DFT results

crystal & case & theory & remark & work function φ [eV] \\
\hline
ZrTe$_{2}$ & sheet, bilayer, 0° twist, Te over deeper-lying Te & DFT (PBE) & - & 4.8 \\
SnSeTe & sheet & revPBE+D3(BJ) & doubtful & 5.1 \\
GeSe$_{2}$ & sheet, 180°-twisted bilayer with Se directly above non-interfacial Se & PBE+D3(BJ) & - & 5.5 \\
NbS$_{2}$ & sheet & PBE+D3(BJ) & - & 6.1 \\